Calculated properties

GaAl$_5$ [P$\bar{6}$m2, no. 187], indium-for-gallium substitution, 1 out of 4 by PBEsol -> density of states within about 0.4 eV of the Fermi energy 0.392 states/eV per atom